Computed values

InAgGa2S4 in #87 was studied in r²SCAN (remark: doubtful), where its refractive index at 589 nm equals 2.838, its extinction coefficient at 589 nm equals 0.402 and its extinction coefficient at 193 nm equals 1.946.
A W substitutional on Hf in ScHf2B6 in #162 (1 out of 12) was studied in r²SCAN, where its refractive index at 589 nm equals 3.773, its refractive index at 193 nm equals 2.033 and its extinction coefficient at 193 nm equals 1.851.
When ZrO2 (phase not stated) is measured, the refractive index is 2.13. Within r²SCAN, ZrO2 in #62 (remark: doubtful: two programs disagree under PBEsol) is found to have a refractive index at 589 nm of 2.095.
V12Cr2FeRu in #139 was studied in PBEsol (remark: doubtful: two programs disagree under PBEsol), where its refractive index at 589 nm equals 3.680, its extinction coefficient at 589 nm equals 4.232, its refractive index at 193 nm equals 0.816 and its extinction coefficient at 193 nm equals 2.385.
Within PBEsol, Cu2NiIn in Cmcm is found to have a refractive index at 589 nm of 2.415, a refractive index at 193 nm of 1.202 and an extinction coefficient at 193 nm of 1.927.
NbVMo2Pt8 in #69 was studied in r²SCAN (remark: doubtful: two programs disagree under PBEsol), where its refractive index at 589 nm equals 4.851 and its extinction coefficient at 589 nm equals 3.716.
Au5Sn in #12 was studied in PBEsol (remark: doubtful), where its refractive index at 589 nm equals 1.567.
Within optB86b-vdW, MoGe2 in #180 (remark: doubtful) is found to have a refractive index at 589 nm of 4.929.
ordered In0.5Al0.5Ag3 in #123 was studied in MS-PBEl (remark: doubtful), where its refractive index at 589 nm equals 1.138.
Ti3Fe2Cu in #123 was studied in PBEsol (remark: doubtful: two programs disagree under PBEsol), where its refractive index at 589 nm equals 3.983 and its extinction coefficient at 193 nm equals 2.277.
Within PBEsol, ordered CdSe0.125Te0.875 in #25 (remark: doubtful) is found to have a refractive index at 589 nm of 3.457, a refractive index at 193 nm of 1.260 and an extinction coefficient at 193 nm of 2.239.
Within optB88-vdW, ZnPbSe2 in #123 (remark: doubtful) is found to have a refractive index at 589 nm of 3.041.
Nb5Ru in #65 was studied in PBEsol (remark: doubtful: two programs disagree under PBEsol), where its refractive index at 589 nm equals 2.948.
Within r²SCAN, C15 NbCo2 in #227 is found to have a refractive index at 589 nm of 2.751 and a refractive index at 193 nm of 1.077.
SrRuO3 in #74 was studied in r²SCAN, where its refractive index at 589 nm equals 1.994, its refractive index at 193 nm equals 1.770 and its extinction coefficient at 193 nm equals 1.108.
Within r²SCAN, AlInCu in #46 (remark: doubtful: two programs disagree under PBEsol) is found to have a refractive index at 589 nm of 3.199.
Heusler TiFe2Sn was studied in HSE06 (remark: doubtful: two programs disagree under PBEsol), where its refractive index at 589 nm equals 5.025, its extinction coefficient at 589 nm equals 0.282 and its extinction coefficient at 193 nm equals 1.951.
Within PBEsol, Sr2Pd3Au3Ga2 in #12 (remark: doubtful: two programs disagree under PBEsol) is found to have a refractive index at 589 nm of 1.898 and a refractive index at 193 nm of 1.316.
Within r²SCAN, VMnNiGa in #216 (remark: doubtful: two programs disagree under PBEsol) is found to have a refractive index at 589 nm of 4.789 and an extinction coefficient at 589 nm of 2.711.
ScInMnMoO6 in #146 was studied in PBEsol, where its refractive index at 589 nm equals 2.415, its refractive index at 193 nm equals 2.115 and its extinction coefficient at 193 nm equals 1.358.
Within r²SCAN, V6CrRu in P4/mmm (remark: doubtful: two programs disagree under PBEsol) is found to have a refractive index at 589 nm of 3.896, an extinction coefficient at 589 nm of 4.102, a refractive index at 193 nm of 0.742 and an extinction coefficient at 193 nm of 2.514.
When AgGaS2 (chalcopyrite, I-42d) is measured, the refractive index is 2.4. Within r²SCAN, AgGaS2 in #140 (remark: doubtful) is found to have a refractive index at 589 nm of 2.908 and an extinction coefficient at 589 nm of 0.048.
Au2CuAgS8 in P2 was studied in HSE06 (remark: doubtful: two programs disagree under PBEsol), where its refractive index at 589 nm equals 3.383.
Cd2Si in Fm-3m was studied in SCAN (remark: doubtful), where its refractive index at 589 nm equals 3.819 and its refractive index at 193 nm equals 0.533.